[PET-OMAD-S (machine-learned potential)] Au2PdIn in P3m1, no. 156 (remark: without LO-TO splitting): highest optical phonon frequency at Γ = 206 cm⁻¹